First-principles data

Q: What does LDA give for a (100)-oriented In2GaAl3As6 surface in C2/m, No. 12 (6.8 Å film)?
A: The avg. NN distance rNN is 2.538 angstrom, the height difference between the highest and lowest nuclei in the film is 4.989 angstrom and the shortest interatomic contact is 2.443 angstrom.

Task: estimate the r2SCAN result for a (010)-oriented ordered Sn0.5Si0.5O2 surface in P2_12_12, No. 18 (4.9 Å film).
Answer: avg. NN distance rNN 1.721 angstrom, height difference between the highest and lowest nuclei in the film 4.412 angstrom and shortest interatomic contact 1.591 angstrom

Q: What does r2SCAN give for a (110)-oriented TiAu4 surface in I4/m, No. 87 (9.1 Å film)?
A: The avg. NN distance rNN is 2.775 angstrom, the height difference between the highest and lowest nuclei in the film is 8.127 angstrom and the shortest interatomic contact is 2.718 angstrom.

Task: estimate the PBEsol result for a (11-20)-oriented MnFe3 surface in R-3m, No. 166 (4.8 Å film) (remark: doubtful).
Answer: avg. NN distance rNN 2.291 angstrom, height difference between the highest and lowest nuclei in the film 3.299 angstrom and shortest interatomic contact 2.283 angstrom

Task: estimate the PBEsol result for the (11-20) surface of GaAlNAs in P3m1 (5.3 Å film).
Answer: avg. NN distance rNN 2.017 angstrom, height difference between the highest and lowest nuclei in the film 4.541 angstrom and shortest interatomic contact 1.829 angstrom

Q: What does PBEsol give for the (100) surface of Sc2O3 (scandium(III) oxide) in C2/m, No. 12 (22.6 Å film)?
A: The avg. NN distance rNN is 2.029 angstrom, the height difference between the highest and lowest nuclei in the film is 21.14 angstrom and the shortest interatomic contact is 1.985 angstrom.

Q: What does PBE give for the (001) surface of ZrTi2N3 in Immm (9.3 Å film)?
A: The avg. NN distance rNN is 2.104 angstrom, the height difference between the highest and lowest nuclei in the film is 7.727 angstrom and the shortest interatomic contact is 2.033 angstrom.

Q: What does PBE+D3(BJ) give for a freestanding sheet of ordered Hf0.5Zr0.5STe in Pm, No. 6 (2 layers)?
A: The avg. NN distance rNN is 2.648 angstrom, the thickness excluding van der Waals radii is 9.514 angstrom and the average interlayer distance d is 6.259 angstrom.

Q: What does PBEsol give for the (010) surface of TaNbO5 in P21/m (3.8 Å film)?
A: The avg. NN distance rNN is 1.848 angstrom, the height difference between the highest and lowest nuclei in the film is 2.232 angstrom and the shortest interatomic contact is 1.808 angstrom.

Task: estimate the PBEsol result for a (100)-oriented ZrTaIr2Si2 surface in Pmn2_1, No. 31 (5.8 Å film).
Answer: avg. NN distance rNN 2.466 angstrom, height difference between the highest and lowest nuclei in the film 4.167 angstrom and shortest interatomic contact 2.281 angstrom

Q: What does PBE give for a (010)-oriented TiIrO4 surface in Cmmm, No. 65 (9.8 Å film)?
A: The avg. NN distance rNN is 1.946 angstrom, the height difference between the highest and lowest nuclei in the film is 9.071 angstrom and the shortest interatomic contact is 1.829 angstrom.

Q: What does PBEsol give for a (010)-oriented InGa2P2As surface in Imm2, No. 44 (8.0 Å film)?
A: The avg. NN distance rNN is 2.402 angstrom, the height difference between the highest and lowest nuclei in the film is 6.607 angstrom and the shortest interatomic contact is 2.332 angstrom.

Q: What does PBE give for the (10-10) surface of 6H-ZnS in P63mc (11.1 Å film)?
A: The avg. NN distance rNN is 2.268 angstrom, the height difference between the highest and lowest nuclei in the film is 10.52 angstrom and the shortest interatomic contact is 2.106 angstrom.

Q: What does PBE give for a (100)-oriented SrLaBi surface in I4/mmm, No. 139 (7.3 Å film)?
A: The avg. NN distance rNN is 3.399 angstrom, the height difference between the highest and lowest nuclei in the film is 6.036 angstrom and the shortest interatomic contact is 3.241 angstrom.

Q: What does PBEsol give for a (11-20)-oriented ordered MnS0.5Se0.5 surface in P3m1, No. 156 (4.0 Å film) (remark: not the ground state)?
A: The avg. NN distance rNN is 2.367 angstrom, the height difference between the highest and lowest nuclei in the film is 2.533 angstrom and the shortest interatomic contact is 2.335 angstrom.

Q: What does PBE give for a (11-20)-oriented GaBAs2 surface in R3m, No. 160 (3.7 Å film)?
A: The avg. NN distance rNN is 2.116 angstrom, the height difference between the highest and lowest nuclei in the film is 2.729 angstrom and the shortest interatomic contact is 1.990 angstrom.